hydroxylated (101) face of α-cristobalite SiO2 with 4.9 OH nm⁻² present as single silanols, band of the bend of OH bonded to Si (the lower in wavenumber of 2 such; one mode per cell) at the reacting site after the step Hf-O-H* + InMe3 → Hf-O-InMe2* + CH4 (earlier: HfCl4 binds at O-H and loses Cl as HCl, then H2O replaces the grafted group's Cl with OH, releasing HCl (three times)), cell area 1.6 nm² by DFT (PBEsol) (remark: not checked against measurements; noisy force constants; the product may have lower forms) → infrared intensity per cell for polarization perpendicular to the surface 4.4 km/mol
amorphous InGaZnO4 with a surface OH density of 6.9 nm⁻², band of the rock of CH3 bonded to Ga (the higher in wavenumber of 2 such; 2 modes per cell) at the reacting site before the step O-GaMe2* + H2O → O-GaMe(OH)* + CH4 (earlier: GaMe3 binds at O-H and loses Me as CH4), cell area 1.2 nm² by DFT (PBEsol) (remark: not checked against measurements; one small patch, and a learned potential made the glass; noisy force constants) → infrared intensity per cell for polarization perpendicular to the surface 24 km/mol
Si(100)-(2×1), with one H on each dimer atom, band of the Si-H stretch of SiH bonded to three Si (one mode per cell) at the reacting site before the step Si-H* + B2H6 → Si-B2H5* + H2, 1.2 nm² cell by DFT (PBEsol) (remark: not checked against measurements; rough, from few k-points) → IR intensity per cell summed over both in-plane directions 19 km/mol
β-Si3N4(10-10) functionalized with NH2 at 4.5/nm² and NH at 4.5/nm², band of the antisymmetric N-H stretch of NH2 bonded to Si (one mode per cell) at the reacting site after the step N-H* + Hf(NMe2)4 → N-Hf(NMe2)3* + HNMe2, cell area 1.3 nm² by rev-vdW-DF2 (remark: not checked against measurements; the product may have lower forms) → infrared intensity per cell for polarization perpendicular to the surface 0.4 km/mol